Calculated properties

beta-manganese(IV) oxide (P4₂/mnm), (001) biaxial strain, ε = -1.5%; DFT-PBEsol; net spin moment 0.00 μB per atom
rhombohedral CrFeCo₄Ge₂ (R-3m), +2% equibiaxial strain in (0001), other strain components zero; DFT-PBEsol; net spin moment 1.25 μB per atom
rhombohedral Mo₃Fe₃Ga₂ (R-3m); PW91; net spin moment 0.36 μB per atom
SnSSe, sheet, keeping the WSSe lattice; MACE-MPA-0 (machine-learned potential) (remark: without LO-TO splitting); maximum zone-center phonon frequency (no LO-TO splitting) 247 cm-1
KAgH2O2 (Amm2); DFT-PBE; mean atomic volume 13.7 Å³ per atom
trigonal Ta₂CN (P3m1), (0001) biaxial strain, ε = -3%; DFT (r2SCAN); a-axis length 3.154 Å; cell length c 6.040 Å; volumetric mass density 12.38 g/cc; ⟨dNN⟩ 2.031 Å; shortest C–X distance (X in the first shell) 2.040 Å; longest C–neighbour distance in the first coordination sphere 2.056 Å
2H β-gallium monoselenide, (0001) biaxial strain, ε = +1%; PBE+D3(BJ); E_strain 1.561 meV atom⁻¹; direction-averaged in-plane stress σip (positive for tension) 1.092 GPa
monoclinic ordered W₀.₅Mo₀.₅O₃ (P2₁), (001) biaxial strain, ε = +0.8%; DFT-PBEsol; longest O–neighbour distance in the first coordination sphere 1.921 Å; lattice strain Δd/d0 of the (001) planes -0.391 %
TiO2 (P42/mnm), on the lattice of GeO2; DFT (LDA); ⟨dNN⟩ 1.872 Å; mean Ti-site bond distance (CN = 6) 1.884 Å
orthorhombic Ti₂TaRu₃Ge₃ (Amm2); DFT (r2SCAN) (remark: doubtful: it includes the strain energy of another functional's geometry); ΔHf -0.59 eV per atom
tetragonal CaCuS₂ (P4/mmm); DFT-PBEsol; bulk modulus B0 70 GPa
PbSb2O6-type strontium metaantimonate (P-31m), (0001) biaxial strain, ε = -3.6%; RPBE; E_strain 33.39 meV atom⁻¹; direction-averaged in-plane stress σip (positive for tension) -9.645 GPa
IrMn (P4/mmm), -1.5% uniaxial strain along [110]; DFT (LDA); electronic density of states near the Fermi level (within about 0.2 eV) 1.180 states/eV per atom; average vF 4.399 10⁵ m/s; electron spin polarization in an energy window around EF -2.18 %; E_strain 3.549 meV atom⁻¹; stress along the uniaxial loading direction (positive for tension) -6.203 GPa
rhombohedral ordered Ta₀.₂₅Nb₀.₇₅N (R-3m), at a pressure of 2 GPa; revTPSS; mean atomic volume 10.6 Å³ per atom
orthorhombic HfVTi₂O₈ (Cmmm), uniaxial strain ∥ [100]: -0.8%; DFT-PBEsol; mean atomic volume 10.6 Å³ per atom
monoclinic AuCu₂Sn₃ (Cm), (001) biaxial strain, ε = +0.75%; DFT-PBE; mean atomic volume 21.0 Å³ per atom